Calculated properties

the Co3In2O8(110) surface [C2/m] (t_film = 4.9 Å) was studied in HISS, where its calculated band gap equals 1.80 eV. Within HSE06, Ta2MnFe [P4/mmm] is found to have a calculated band gap of 0.00 eV. Within LDA, Cu2Al2S2TeSe [Pm] is found to have a calculated band gap of 0.20 eV. The (001) surface of MgPb2S3 [Immm] (12.2 Å film) was studied in r²SCAN, where its calculated band gap equals 1.55 eV.